crystal & space group & system & method & DOS near EF (about ±0.4 eV) [states/eV per atom] \\
\hline
RuAgSn4 & No. 69 & neutral Ag-on-Sn antisite (site 1 of 2), 24-atom host supercell & r²SCAN & 0.427 \\
orthorhombic MnAl6 & - & Si on the Al site (site 2 of 3), 4.17% Si doping & r2SCAN+rVV10 & 0.304 \\
TaW3Mo4 & No. 47 & Re on the W site (site 2 of 2), substituted fraction x = 1/12 & rev-vdW-DF2 & 0.493 \\
Ga3Al2P3Sb2 & No. 160 & Si on the Sb site (next to 4 Ga), substituted fraction x = 1/8 & HSE12s & 0.066 \\
Ca5MgZn2 & No. 69 & neutral Zn-on-Mg antisite, 32-atom host supercell & SG4 & 0.962 \\
Ti7Sn4 & R-3m & - & r2SCAN+D3(BJ)-ATM & 0.946 \\
PtAuBi6 & No. 12 & neutral Au vacancy, 32-atom host supercell & HSE12 & 0.396 \\
Ti3Ni & Imm2 & - & r2SCAN+SOC & 1.091 \\